Computed values

HSE06+D3 predicts that an atomically thin sheet of Sn2SSe3 [#2] (1-layer) has an avg. NN distance rNN of 2.634 Å, a thickness d from the bottommost to the topmost atom of 3.164 Å, a cell parameter a of 7.539 Å and a b-axis lattice constant of 13.06 Å.
r2SCAN meta-GGA gives the (110) surface of VFeGa [I4mm] (18.1 Å film) an avg. NN distance rNN of 2.390 Å, a slab thickness d between the centres of the outermost atoms of 16.68 Å and a minimum distance between any two atoms of 2.264 Å.
HSE06 hybrid DFT predicts that a (110)-oriented Ca4O3F2 surface [#12] (thickness t = 12.6 Å) has an avg. NN distance rNN of 2.209 Å, a slab thickness d between the centres of the outermost atoms of 12.26 Å and a minimum distance between any two atoms of 2.019 Å.
r2SCAN meta-GGA gives a (10-10)-oriented Cu4PtCo surface [#164] (thickness t = 6.7 Å) an avg. NN distance rNN of 2.461 Å, a slab thickness d between the centres of the outermost atoms of 5.695 Å and a minimum distance between any two atoms of 2.370 Å.
HSE06 hybrid DFT predicts that a (11-20)-oriented V3PO7 surface [#160] (thickness t = 12.0 Å) has an avg. NN distance rNN of 1.720 Å, a slab thickness d between the centres of the outermost atoms of 11.30 Å and a minimum distance between any two atoms of 1.512 Å.
r2SCAN+D3(BJ) gives an atomically thin sheet of GaInS2 [#186] (number of layers: 3) an avg. NN distance rNN of 2.428 Å, a thickness d from the bottommost to the topmost atom of 20.92 Å and an average interlayer spacing of 8.013 Å.
r2SCAN meta-GGA predicts that a (100)-oriented Al4RhLa2Ge2 surface [#139] (thickness t = 6.4 Å) has an avg. NN distance rNN of 2.681 Å, a slab thickness d between the centres of the outermost atoms of 4.303 Å and a minimum distance between any two atoms of 2.407 Å.
HSE06 hybrid DFT gives a (100)-oriented Cs2SCl4Br2 surface [#139] (thickness t = 11.1 Å) an avg. NN distance rNN of 2.627 Å, a slab thickness d between the centres of the outermost atoms of 10.91 Å and a minimum distance between any two atoms of 2.206 Å.
DFT (PBEsol) predicts that a (100)-oriented InPd2Pu2 surface [#127] (thickness t = 11.1 Å) (remark: not the ground state) has an avg. NN distance rNN of 2.814 Å, a slab thickness d between the centres of the outermost atoms of 9.800 Å and a minimum distance between any two atoms of 2.763 Å.
DFT (PBEsol) gives a (010) thin film of NiRuMo (~8 Å thick, indexed on the ordered crystal's axes, outermost Ni replaced by Cu) an avg. NN distance rNN of 2.542 Å, a thickness d from the bottommost to the topmost atom of 6.508 Å and a dNN between a substituted site and the rest of the film of 2.609 Å.
r2SCAN meta-GGA predicts that the (110) surface of Ag3Al5 [P4/mmm] (10.1 Å film) has an avg. NN distance rNN of 2.804 Å, a slab thickness d between the centres of the outermost atoms of 8.127 Å and a minimum distance between any two atoms of 2.784 Å.
DFT (PBEsol) gives a (100) thin film of Al2GaAuLa (~9 Å thick ({100} of the parent tetragonal lattice), outermost Al replaced by Zn) an avg. NN distance rNN of 2.669 Å, a thickness d from the bottommost to the topmost atom of 6.615 Å and a dNN between a substituted site and the rest of the film of 2.573 Å.
r2SCAN+D3(BJ) predicts that an atomically thin sheet of Nb2CSe2 [#166] (number of layers: 2) has an avg. NN distance rNN of 2.392 Å, a thickness d from the bottommost to the topmost atom of 14.93 Å and an average interlayer spacing of 9.044 Å.
HSE06 hybrid DFT gives a (010)-oriented Zn2MgO3 surface [#9] (thickness t = 14.5 Å) an avg. NN distance rNN of 1.940 Å, a slab thickness d between the centres of the outermost atoms of 12.88 Å and a minimum distance between any two atoms of 1.849 Å.
r2SCAN meta-GGA gives a (11-20)-oriented AuAgK2Te2 surface [#187] (thickness t = 7.0 Å) an avg. NN distance rNN of 2.890 Å, a slab thickness d between the centres of the outermost atoms of 5.181 Å and a minimum distance between any two atoms of 2.613 Å.
r2SCAN meta-GGA gives a (0001)-oriented Mo3CsS3 surface [#176] (thickness t = 8.8 Å) an avg. NN distance rNN of 2.602 Å, a slab thickness d between the centres of the outermost atoms of 6.683 Å and a minimum distance between any two atoms of 2.434 Å.